Crystal & Space group & Case & Theory & Remark & Effective mass of electrons [m₀] & experiment \\
\hline
C$_{10}$H$_{14}$O$_{4}$Pt & P$\bar{1}$ & at 2 GPa & r2SCAN+D3(BJ)-ATM+SOC & - & 2.28 & - \\
krypton & P6$_{3}$/mmc & at 1 GPa & MS2 & - & 0.46 & Kr (solid, Fm-3m) at ambient pressure: electron mass = 0.5 m_e (from Wannier series of methyl iodide impurity, impurity absorption spectra) \\
Cs$_{2}$AlH$_{5}$ & P4/mmm & - & r2SCAN+SOC & - & 0.60 & - \\
C10H4N2S2 & P-1 & - & HSE06+D3(BJ) & doubtful & 2.22 & - \\
ZnSiO3 & Pmma & - & rev-vdW-DF2 & - & 0.39 & - \\
BeP2 & P21/c & at 2.5 GPa & mBJ & doubtful & 0.49 & - \\
CsNbI5Cl & P1 & on the lattice of RbNbI5Cl & GGA-PBEsol & doubtful & 1.04 & - \\
CsRb$_{3}$Gd$_{4}$O$_{8}$ & R$\bar{3}$m & - & GGA-PBEsol & - & 0.53 & - \\